DFT results

When AlHI2 adsorbate on NiAl(100), Al-terminated is calculated with rev-vdW-DF2 (remark: this method missed its lab check on binding energies), the harmonic free energy of adsorption at 10 Pa (200 °C) is -1.59 eV, the harmonic free energy of adsorption at 10 Pa (300 °C) is -1.32 eV and the harmonic free energy of adsorption at 10 Pa (400 °C) is -1.06 eV.
We ran PBEsol on HSE06 geometries on a ruthenium-on-aluminum substitution (Ru(Al)) in AlN (aluminum nitride) (charge +2, spin 1/2, about Cs symmetry, nucleus: Ru with 4 N at 1.86 to 1.96 Å, part of the defect and with the most spin) and found that its net spin on the atom (in its Voronoi cell) is 0.584 electrons.